Simulation summary

We ran HSE06 ΔSCF on r2SCAN+rVV10 geometries on an N atom (in C8H25N4Sn; bonded to 2 C and Sn) of reacted Sn(NMe2)4 (turned into C8H25N4Sn (with H from the slab, on Hf and O)) on hydroxylated (001) surface of monoclinic HfO$_2$ with 7.6 bridging OH groups per nm² (coverage 0.95 per nm²) (remark: not checked against measurements; other products may be lower) and found that its core-level N 1s binding-energy shift (relative to N bonded to 2 C and Sn in gaseous Sn(NMe2)4) is -0.33 eV.